Simulation summary

At the rev-vdW-DF2 level, NiPTe3 in C2/m shows a mean distance between the Te site and its first-shell neighbors of 2.592 Å.